Formula & Space group & Functional & Remark & Formation energy from the elements [eV/atom] \\
\hline
HfZrTi2O8 & I-4m2, No. 119 & DFT-LDA & doubtful: it includes the strain energy of another functional's geometry & -3.5 \\